First-principles data

BiNaTe₂ (R3̄m, no. 166) / SevenNet-0 (machine-learned potential) / volume 33.5 Å3/atom
AlCd₆SnZr₁₀ (P3̄1m, no. 162) / vdW-DF-cx / DOS within ~0.4 eV of EF 1.123 states/eV per atom
InN₇Sc₄Y₂ (R3m, no. 160), +2% isotropic strain within the (112̄0) plane / PBE / volume 13.0 Å3/atom
N₁₁Si₆Y₃ (P4bm, no. 100), +1.5% isotropic strain within the (001) plane / GFN1-xTB (tight binding) (remark: doubtful) / orientationally averaged effective hole mass (harmonic average) 4.180 m₀
AlAs₂Ga (P3m1, no. 156) / PET-MAD-S 1.6+D3(BJ) (machine-learned potential) / VRH shear modulus G 40.24 GPa / aggregate Young's modulus Y (VRH) 101.3 GPa / elastic stiffness c11 129.3 GPa / elastic stiffness c12 47.12 GPa / elastic stiffness c13 31.17 GPa / elastic stiffness c33 151.1 GPa
SSn (Pnma, no. 62), -2.4% isotropic strain within the (010) plane / PBEsol (remark: doubtful) / static dielectric constant ε0 58.1; vs measured: unstrained SSn (orthorhombic, distorted NaCl, Pnma): static permittivity 32
Bi₂SeTe₂, freestanding sheet, both in-plane lattice constants changed by +1.5% / PBE+rVV10L / EA 4.81 eV
1T-SnSe2 (P-3m1), -1.5% biaxial strain in the (0001) plane / LDA / computed direct gap Eg,dir 0.941 eV; vs measured: unstrained SnSe2 (CdI2 type, P-3m1): smallest direct gap 1.97 eV (single crystal, 77 K, allowed direct transitions, optical absorption edge)
CSn2N4 (Pm) / PBEsol / average of the 4 shortest interatomic distances from the C site 1.638 angstrom
Cl₄CsLa (R3̄m, no. 166) / WC / volume 32.6 Å3/atom
BrGe₂P, freestanding sheet, both in-plane lattice constants changed by +1% / PBEsol / computed E_gap 1.08 eV
AgBr₆Cs₂Y (P4/mmm, no. 123), P4/mmm ordering, 67% unlike pairs / r2SCAN / energy difference ΔE with respect to the Fm3̄m ordered configuration 26.31 meV per atom
PtSn2 (I4/mmm) / PBEsol / computed E_gap 0.00 eV
cubic OSZr, uniaxial [111] strain of -0.75% / PBE / E_strained − E_unstrained 0.395 meV per atom / uniaxial stress σ (positive in tension) -1.069 GPa
CoPtSi₄ (P4/mmm, no. 123) / WC+SOC / DOS within ~0.2 eV of EF 0.216 states/eV per atom
CdO₂Sn (Cm, no. 8) / HSE06@PBE / computed E_gap 1.20 eV